Calculated properties

Compound & Symmetry & Method & Re ε_r at 633 nm wavelength & Absorptive part ε_2 of the complex permittivity for 633 nm light \\
\hline
orthorhombic LiYbAs & #62 & DFT (r2SCAN) & 8.3 & 3.3 \\
cubic ScPdAuAl & #216 & DFT (r2SCAN) & -7.8 & 6.1 \\
La3Au2Ga4 & C2/m & DFT (r2SCAN) & -3.1 & 23 \\
SrAu2Te2 & P-3m1 & r2SCAN+rVV10 & 12 & 6.6 \\
SrCu11 & I41/amd & DFT (r2SCAN) & -9.7 & 9.7 \\
CaW2Al4 & I4/mmm & DFT (r2SCAN) & 3.1 & 15 \\
tetragonal Sc2HfGaC & #123 & DFT (r2SCAN) & 17 & 19 \\
tetragonal CaIrGe & #129 & DFT (r2SCAN) & 3.5 & 16 \\